compound, symmetry, system, method, result
fergusonite yttrium orthoniobate, C2/c, -, r2SCAN, shear modulus μ 63 GPa; Young modulus 166 GPa
hexagonal RuTc3Sc2(11-22) surface, P63/mmc, -, r2SCAN, WF 3.92 eV
rhombohedral AgYGeTe3(11-20) surface, R3m, -, r2SCAN, surface formation energy 0.42 J/m2
cubic Tm6Ca2CP6, Fm-3m, -, r2SCAN, calculated density 6.16 g/cm³; signed distance to the hull of all other phases (positive above) 192 meV/atom; total density of states (TDOS) at E_F 0.14 per eV per atom
rhombohedral Na3CrF6 (trisodium hexafluorochromate), R-3, -, HSE06, calculated band gap 6.02 eV
monoclinic TaAcO4, P21/c, -, HSE06, calculated band gap 4.97 eV
tetragonal Hf4Zn4Cd2Ba7O21, I-4m2, -, r2SCAN, formation enthalpy -2.76 eV per atom
Ag2HgBr4, Cmmm, (241) surface, r2SCAN+rVV10, surface formation energy 0.27 J/m2
orthorhombic Pt4Y4O13, Imm2, -, DD-r2SCANH with spin-orbit coupling, difference between the lowest direct and fundamental band gaps (E_dir − E_g) in DD-r2SCANH 0.03 eV
rhombohedral PbPoS3, R3c, -, HSE06, calculated band gap 1.18 eV
tetragonal GaReGe, P4/nmm, -, r2SCAN+rVV10, magnetization M 0.00 Bohr magnetons per atom
YFe3RhAs12, R-3, -, r2SCAN, shear modulus μ 96 GPa; Young modulus 232 GPa
SrPbS2, P4/mmm, -, r2SCAN+rVV10, magnetization M 0.00 Bohr magnetons per atom
cubic SnNiLi2, F-43m, -, r2SCAN, volume 14.4 A^3/atom
orthorhombic Zn3MgN2I2(0 1 1) surface, Pbca, -, r2SCAN+rVV10, surface formation energy 0.66 J/m2
TiSiC2, P3m1, -, r2SCAN, volume 10.4 A^3/atom